Computed values

r2SCAN predicts that a neutral O vacancy (site 1 of 3) in DyAl3B4O12 in R32 (40-atom cell, from the pure elements) has a formation energy of 7.09 eV.

HSE06 gives a neutral Ga vacancy in Sc6NiGa2 in P-62m (27-atom cell, from the pure elements) (remark: doubtful: it includes the strain energy of another functional's geometry) a formation energy of 2.50 eV.